Simulation summary

According to r2SCAN ΔSCF on r2SCAN+rVV10 geometries, a surface Ti atom (bonded to 5 O, and to O of the adsorbate; 1.6 Å below the adsorbate-free surface's top heavy atom) beside the adsorbed product of the step OH* + HCOOH → O2CH* + H2O on anatase TiO2(001) hydroxylated to 4.7 terminal OH groups/nm² (at a coverage of 0.78/nm²) (remark: the real surface's full reconstruction is left out; the product may have lower forms; less sure for a transition metal in a compound) has a Ti 2p3/2 core-level shift with respect to the substrate line of 0.13 eV, an initial-state contribution to the substrate-referenced titanium 2p3/2 binding-energy shift of 0.03 eV and a final-state contribution to the Ti 2p3/2 core-level shift relative to the substrate peak of 0.10 eV.
According to RPBE ΔSCF on r2SCAN+rVV10 geometries, a surface Ti atom (bonded to 6 Si, and to O of the adsorbate; 0.1 Å below the adsorbate-free surface's top heavy atom) beside reacted Mo(CO)6 (split into C6MoO5 (on Si and Ti) and O (on Si and Ti)) on bare C54-TiSi2(001) (coverage 0.64 per nm²) (remark: its lab check passed, but had no case like this; the thin slab distorts; the surface is metastable, as it has a lower form; other products may be lower) has a Ti 2p3/2 core-level shift with respect to the substrate line of 0.41 eV.
According to PBEsol ΔSCF on r2SCAN+rVV10 geometries, a Ti atom (in C9H21O3Ti; bonded to 3 O, and to O of the surface) of the adsorbed product of the step O-SiMe3* + Ti(OiPr)4 → O-Ti(OiPr)3* + SiMe3(OiPr) (earlier: SiMe3(NMe2) binds at O-H and loses NMe2 as HNMe2) on (101) surface of α-cristobalite SiO2 with a single-silanol density of 4.9 nm⁻² (at a coverage of 0.61/nm²) (remark: not checked against measurements; the product may have lower forms; less sure for a transition metal in a compound) has a core-level Ti 2p3/2 binding-energy shift (relative to Ti bonded to 4 O in gaseous Ti(OiPr)4) of 0.86 eV.
At the HSE06 ΔSCF on r2SCAN+rVV10 geometries level, a Ti atom (bonded to 4 Cl, and to 2 O of the surface) of intact adsorbed TiCl4 on AlN(10-10) with coadsorbed OH and H, one on each first-layer Al and N atom, respectively (at a coverage of 1.08/nm²) (remark: not checked against measurements; the surface is metastable, as it has a lower form; less sure, as electrons probably drifted into a level that the hole pulls down; less sure for a transition metal in a compound) shows a Ti 2p3/2 BE shift from Ti with 4 bonded Cl neighbors in TiCl4 vapor of -1.74 eV.
According to r2SCAN ΔSCF on r2SCAN+rVV10 geometries, a Ti atom (in C6H18N3Ti; bonded to 3 N, and to 2 Ni of the surface) of the adsorbed product of the step Ti(NMe2)4 → Ti(NMe2)3* + NMe2* on adsorbate-free Ni (111) facet (at a coverage of 1.20/nm²) (remark: not checked against measurements; the product may have lower forms; less sure for a transition metal in a compound) has a core-level Ti 2p3/2 binding-energy shift (relative to Ti bonded to 4 N in gaseous Ti(NMe2)4, after adding the adsorbate-free surface's work function) of -0.90 eV, an initial-state part of the Ti 2p3/2 shift (relative to Ti bonded to 4 N in gaseous Ti(NMe2)4, after adding the adsorbate-free surface's work function) of 2.09 eV and a final-state (screening) part of the Ti 2p3/2 shift (relative to Ti bonded to 4 N in gaseous Ti(NMe2)4, after adding the adsorbate-free surface's work function) of -2.99 eV.
At the RPBE ΔSCF on r2SCAN+rVV10 geometries level, a Ti atom (bonded to 4 F, and to O of the surface) of intact adsorbed TiF4 on Ir(111), with a quarter layer of O in fcc hollows (2×2) (coverage 0.98 per nm²) (remark: not checked against measurements; partly dissociated, with a bond stretched by over 18%; a bond of the surface opens; less sure for a transition metal in a compound) shows an EB(Ti 2p3/2) + Φ(adsorbate-free surface) − EB(Ti 2p3/2 of Ti bonded to 4 F in gas-phase TiF4) of -5.33 eV.
At the RPBE ΔSCF on r2SCAN+rVV10 geometries level, a surface Ti atom (bonded to 5 N, and to C of the adsorbate; 0.1 Å above the adsorbate-free surface's top heavy atom; one of 2 alike) beside the adsorbed product of the step AlMe2* → AlMe* + Me* (earlier: AlMe3 monomer dissociates at its bond to Me) on pristine TiN (100) facet (at a coverage of 0.86/nm²) (remark: its lab check passed, but had no case like this; the program warned about the relaxation's electronic state; the product may have lower forms) shows a Ti 2p3/2 core-level shift with respect to the substrate line of 0.30 eV.
At the r2SCAN ΔSCF on r2SCAN+rVV10 geometries level, a Ti atom (in Br3Ti; bonded to 3 Br, and to 4 Si and 3 Co of the surface) of reacted TiBr4 (split into Br3Ti (on Co and Si) and Br (on Co and Si)) on bare CoSi2(111), ending in a Si-Co-Si trilayer (coverage 0.91 per nm²) (remark: not checked against measurements; other products may be lower; less sure for a transition metal in a compound) shows an EB(Ti 2p3/2) + Φ(adsorbate-free surface) − EB(Ti 2p3/2 of Ti bonded to 4 Br in gas-phase TiBr4) of -4.15 eV, a Ti 2p3/2 binding-energy shift excluding final-state relaxation, with the pre-adsorption surface work function added (reference: Ti bonded to 4 Br in gas-phase TiBr4) of -0.88 eV and a final-state (FS) term of the Ti 2p3/2 CLS (ref. Ti bound to 4 Br in TiBr4 gas, adsorbate-free surface WF added) of -3.27 eV.
At the r2SCAN ΔSCF on r2SCAN+rVV10 geometries level, a Ti atom (in C6H18N3Ti; bonded to 3 N, and to O of the surface) of the adsorbed product of the step O-H* + Ti(NMe2)4 → O-Ti(NMe2)3* + HNMe2 on Si0.5Ge0.5(100), with OH on each dimer's Si and H on its Ge, on alternate sides of the row (coverage 0.82 per nm²) (remark: not checked against measurements; one random arrangement of the alloy; the product may have lower forms; less sure, as electrons probably drifted into a level that the hole pulls down; less sure for a transition metal in a compound) shows a core-level Ti 2p3/2 binding-energy shift (relative to Ti bonded to 4 N in gaseous Ti(NMe2)4) of -0.45 eV and a final-state (screening) part of the Ti 2p3/2 shift (relative to Ti bonded to 4 N in gaseous Ti(NMe2)4) of -1.10 eV.
According to PBEsol ΔSCF on r2SCAN+rVV10 geometries, a Ti atom (in C6H18N3Ti; bonded to 3 N, and to 3 Pt of the surface) of the adsorbed product of the step Ti(NMe2)4 → Ti(NMe2)3* + NMe2* on bare Pt(111) (coverage 0.94 per nm²) (remark: not checked against measurements; the program warned about the relaxation's electronic state; the product may have lower forms; less sure for a transition metal in a compound) has a core-level Ti 2p3/2 binding-energy shift (relative to Ti bonded to 4 N in gaseous Ti(NMe2)4, after adding the adsorbate-free surface's work function) of 0.39 eV.
At the PBEsol ΔSCF on r2SCAN+rVV10 geometries level, a Ti atom (bonded to 4 Br, and to 4 Rh of the surface) of intact adsorbed TiBr4 on adsorbate-free Rh (111) facet (at a coverage of 1.01/nm²) (remark: not checked against measurements; partly dissociated, with a bond stretched by over 18%; less sure for a transition metal in a compound) shows an EB(Ti 2p3/2) + Φ(adsorbate-free surface) − EB(Ti 2p3/2 of Ti bonded to 4 Br in gas-phase TiBr4) of -3.86 eV.